At the r²SCANh, of the electrons alone, at long wavelengths level, thortveitite-type indium disilicate shows a birefringence of 0.075 and a refractive index of 1.765.
According to DFT-r2SCAN, the (102) surface of anti-ThCr2Si2-type Er2BiO2 [I4/mmm, No. 139] has a surface energy of 0.92 J/m2.
At the DFT-r2SCAN level, rammelsbergite (nickel diarsenide) [Pnnm, No. 58] shows a phonon-limited resistivity at 300 K along the best direction in r2SCAN, with any correction for spin-orbit coupling of 14.20 μΩ cm.
According to DFT-r2SCAN, HoMn6Sn6 [P6/mmm] has a formation energy of -0.18 eV/atom.
According to DFT-r2SCAN, Zr2InN [P6_3/mmc, No. 194] has a resistivity at 300 K of a square wire 8 nm wide in r2SCAN, with any correction for spin-orbit coupling of 48.5 μΩ cm, a Drude lifetime of the electrons at 300 K in r2SCAN, with any correction for spin-orbit coupling of 11.1 fs, a phonon-limited resistivity at 77 K by Ziman's formula in r2SCAN, with any correction for spin-orbit coupling of 4.00 μΩ cm, a plasma energy in r2SCAN, with any correction for spin-orbit coupling of 3.74 eV, a rise of the phonon-limited resistivity with temperature at 300 K in r2SCAN, with any correction for spin-orbit coupling of 0.395 % per K and a ratio of the highest to the lowest resistivity by direction of 1.10.
At the Boltzmann equation in the hybrid HSE06 level, Ho2O2Se [P-3m1, No. 164] shows a share of the lattice thermal conductivity that is tunnelling between modes at 300 K by the Boltzmann equation in HSE06 of 0.70 %, a ratio of the best direction's lattice thermal conductivity to the worst's at 300 K by the Boltzmann equation in HSE06 of 1.68, a lattice thermal conductivity in its worst direction at 300 K by the Boltzmann equation in HSE06 of 9.93 W/(m K), a mean width of the phonons, as a share of their frequency, at 300 K by the Boltzmann equation in HSE06 of 1.06 % and a mean lattice thermal conductivity in HSE06 at 300 K of 14.4 W/(m K).
At the DFT-r2SCAN level, bcc molybdenum shows a formation energy of 0.00 eV/atom.
According to r²SCAN0, K2Al2Sb2O7 [P-3m1, No. 164] has a static dielectric constant of 6.8.
At the Boltzmann equation in r²SCAN level, LiIn5S8 [F-43m] shows a share of the lattice thermal conductivity that is tunnelling between modes at 300 K by the Boltzmann equation in r2SCAN of 7.29 %, a ratio of the best direction's lattice thermal conductivity to the worst's at 300 K by the Boltzmann equation in r2SCAN of 1.00, a lattice thermal conductivity in its worst direction at 300 K by the Boltzmann equation in r2SCAN of 3.90 W/(m K), a mean width of the phonons, as a share of their frequency, at 300 K by the Boltzmann equation in r2SCAN of 2.63 % and a mean lattice thermal conductivity in r2SCAN at 300 K of 3.9 W/(m K).
According to DFT-HSE06, Sr2Ta2O7 (strontium pyrotantalate) [C2/m, No. 12] has a calculated band gap of 6.13 eV. Experimentally, Sr2Ta2O7 (Cmcm) has a band gap of 4.6 eV (powder).
At the DFT-r2SCAN level, Cs2LiNbS4 [Fddd, No. 70] shows an electronic permittivity by r2SCAN of 3.51.
According to DFT-r2SCAN, Sc3AgS [Cmcm, No. 63] has a magnetic moment of 0.00 μB/atom.